triclinic Cs<sub>8</sub>Zn<sub>3</sub>BeTi<sub>4</sub>O<sub>16</sub> (P1, no. 1)
functional: r2SCAN, static, by perturbation theory
largest static d for like polarisations: 6.12 pm/V
powder-averaged static d: 4.39 pm/V

triclinic Y<sub>8</sub>Cu<sub>7</sub>MgO<sub>20</sub> (P1, no. 1)
functional: r2SCAN+U
shear modulus: 55 GPa
Young's modulus: 144 GPa

cubic Gd<sub>2</sub>Ti<sub>2</sub>O<sub>7</sub> (gadolinium titanate) (Fd-3m, no. 227), (110) slab
functional: r²SCAN
ionization energy: 5.85 eV

hexagonal Ca<sub>3</sub>Mg<sub>6</sub>Ge<sub>2</sub>Si<sub>3</sub> (P6<sub>3</sub>/m, no. 176), (11-23) slab
functional: r²SCAN
surface energy: 0.91 J/m2

monoclinic Cs<sub>3</sub>Bi<sub>2</sub>NbV<sub>2</sub>O<sub>12</sub> (Cc, no. 9), temperature: 300
functional: r²SCAN
lattice thermal conductivity in its best direction at 300 K by the Boltzmann equation in r2SCAN: 0.79 W/(m K)
mean lattice thermal conductivity with one isotope of each element at 300 K by the Boltzmann equation in r2SCAN: 0.63 W/(m K)
share of the heat-carrying phonons' scattering that is by four-phonon collisions at 300 K by the Boltzmann equation in r2SCAN: 19.8 %
free path beyond which half of the heat is carried at 300 K by the Boltzmann equation in r2SCAN: 7.1 nm
lattice thermal conductivity along a at 300 K by the Boltzmann equation in r2SCAN: 0.53 W/(m K)
lattice thermal conductivity along b at 300 K by the Boltzmann equation in r2SCAN: 0.56 W/(m K)

rhombohedral Mo<sub>2</sub>TcC (R-3m, no. 166), spin-orbit: if heavy
functional: anisotropic Eliashberg theory in r2SCAN
superconducting temperature by anisotropic Eliashberg theory in r2SCAN, with any correction for spin-orbit coupling: 15.8 K

CsNaMgBr3Cl (Pmc21), temperature: 300
functional: Boltzmann equation in PET-MAD, on a structure that the potential relaxed and DFT didn't
share of the lattice thermal conductivity that is tunnelling between modes at 300 K by the Boltzmann equation in a learned potential: 36.92 %
share of the heat-carrying phonons' scattering that is by four-phonon collisions at 300 K by the Boltzmann equation in a learned potential: 11.9 %
free path beyond which half of the heat is carried at 300 K by the Boltzmann equation in a learned potential: 4.1 nm
lattice thermal conductivity along a at 300 K by the Boltzmann equation in a learned potential: 0.88 W/(m K)
lattice thermal conductivity along b at 300 K by the Boltzmann equation in a learned potential: 0.33 W/(m K)
lattice thermal conductivity along c at 300 K by the Boltzmann equation in a learned potential: 0.35 W/(m K)

YAl3Ge3 (R-3), (10-11) surface
functional: r²SCAN
surface energy: 0.84 J/m2